Calculated properties

## hydroxylated anatase TiO2(001), with 4.7 terminal OH per nm², after replacing 4.7 OH per nm² by Cl, 1.28 nm² cell
r2SCAN+rVV10 results
mean Bader charge (added Cl bonded to 1 Ti): -0.53 e
mean Cl-Ti bond length (added Cl bonded to 1 Ti): 2.212 Å

## aminated monoclinic HfO2(001), with 3.8 bridging NH2 and 3.8 bridging OH per nm², after adsorbing 7.6 HF per nm², 1.05 nm² cell
r2SCAN+rVV10 results
remark: a rebuilt layer, which a real surface needn't reach; the starting surface has a lower form
mean Bader charge (added F bonded to 2 Hf): -0.79 e
mean F-Hf bond length (added F bonded to 2 Hf): 2.166 Å

## rearranged OH-bearing amorphous SiO2 surface at an adsorbed HF coverage of 2.8 nm⁻², 1.45 nm² supercell
r2SCAN+rVV10 results
remark: a rebuilt layer, which a real surface needn't reach; one patch of a glass that a learned potential made
mean Bader charge (added F bonded to 1 Si): -0.86 e
mean F-Si bond length (added F bonded to 1 Si): 1.575 Å

## initially bare monoclinic ZrO2(-111), after replacing 1.5 O per nm² by S, 1.33 nm² cell
r2SCAN+rVV10 results
mean Bader charge (added S bonded to 3 Zr): -1.21 e
mean S-Zr bond length (added S bonded to 3 Zr): 2.625 Å

## silicon (111), monolayer hydrogen-terminated (one H per top Si atom), after 2.6 H per nm² are replaced by iodine, 1.15 nm² supercell
r2SCAN+rVV10 results
mean Bader charge (added I bonded to 1 Si): -0.54 e
mean I-Si bond length (added I bonded to 1 Si): 2.478 Å

## hydroxylated α-Al2O3(0001), with 15.3 bridging OH per nm², after replacing 5.1 OH per nm² by Cl, 1.37 nm² cell
r2SCAN+rVV10 results
remark: a rebuilt layer, which a real surface needn't reach
mean Bader charge (added Cl bonded to 1 Al): -0.83 e
mean Cl-Al bond length (added Cl bonded to 1 Al): 2.136 Å